Compound, Case, Method, Remark, Result
polar orthorhombic (Pca21) ZrO2 with Y on 6.25% of the cation sites and Nb on 6.25% of the cation sites, "(001) film, 0% biaxial strain, one Zr28Y2Nb2O64 SQS", DFT (r2SCAN), not checked against measurements, calculated band gap (counting any defect levels) 3.60 eV
"TiN (100), bare", "reaction PhNMe2 → C8H10N* + H* (by C-H scission, on the surface's metal atoms; PhNMe2 = N,N-dimethylaniline), surface cell area 1.16 nm²", optB88-vdW//r2SCAN+rVV10, not checked against measurements, "reaction energy (from the separated reactants to the adsorbed products, with the surface annealed) -0.41 eV"
amorphous ternary oxide containing indium and zinc in a mole ratio of 1 to 2, "O atom (bonded to 2 In and 3 Zn at 2.07 to 2.60 Å), defect-free, melt-quenched sample 1", r2SCAN with semicore states, such values missed their lab check; a learned potential made the glass, quadrupole coupling C_Q of ¹⁷O -2.63 MHz
amorphous InGaZnO4 with a low mass density of 5.24 g cm⁻³, "O atom (bonded to 2 In and 1 Ga; 3.09 Å from the defect) at an O vacancy (charge 0; the missing O was bonded to 2 In and 1 Ga; nearest metals In at 2.4 Å, In at 2.5 Å, Ga at 3.1 Å, Ga at 3.4 Å and In at 3.5 Å)", LAK on r2SCAN geometries, such values missed their lab check; a learned potential made the glass, quadrupole coupling C_Q of ¹⁷O 4.55 MHz